Computed values

VOF2 (space group P4/nmm, No. 129)
functional: r2SCAN+U
formation energy from the elements: -2.84 eV per atom

Mo2Ti5C3N4 (space group R3m, No. 160)
functional: r2SCAN meta-GGA
formation energy from the elements: -1.29 eV per atom

Pb3Rb4P4S15 (space group P1, No. 1)
functional: r2SCAN meta-GGA
ρ: 3.51 g/cm^3
ΔE vs. competing phases: 44 meV/atom
cohesive energy (E_coh): 3.45 eV per atom

CoB2 (space group Pnma)
functional: r2SCAN meta-GGA
maximum local moment m_max: 0.83 μB
net magnetization: 0.47 T
magnitude of the spin polarization at the Fermi level: 12 %
energy gain of the FM state over the most stable alternative spin configuration: 12 meV per magnetic atom

Cd3HgTe4 (space group P-43m, No. 215)
functional: HSEsol
formation energy from the elements: -0.47 eV per atom

NiMnAs (space group P4/nmm, No. 129)
functional: r2SCAN meta-GGA
ρ: 7.48 g/cm^3
ΔE vs. competing phases: 10 meV/atom
cohesive energy (E_coh): 3.99 eV per atom
DOS(E_F): 0.51 per eV per atom

ReLi2O4 (space group I41md, No. 109)
functional: r2SCAN meta-GGA
formation energy from the elements: -1.96 eV per atom

ScMgB (space group P63/mmc), no spin
functional: r2SCAN meta-GGA
B_0: 76 GPa